Calculations on a surface Mo atom (bonded to 10 Mo, and to Co of the adsorbate; level with the adsorbate-free surface's top heavy atom; one of 4 alike) beside the adsorbed product of the step CoCp2 → Co(C5H5)* + C5H5* on clean Mo(110) (0.89 nm⁻² coverage) with r2SCAN+rVV10 (remark: the product may have lower forms) yield a min. Mo-Mo bond distance of 2.65 Å, a d_max(Mo–Mo) of 3.18 Å and a r(Mo_surf–Co_ads) of 2.82 Å.